compound  space group  system  theory  result
c-elemental silicon  -  substitutional P impurity, 3.12% P-doped  PBEsol  lattice constant a 5.419 Å; mean distance from the doped site to its 4 nearest neighbours 2.331 Å; change in volume per atom -0.874 %
CaHgP  P-62m  -  PBE  lattice constant a 7.587 Å; lattice constant c 4.184 Å; density 6.487 g/cm³; mean distance to the nearest neighbour 2.923 Å; mean distance from P to its 9 nearest neighbours 2.997 Å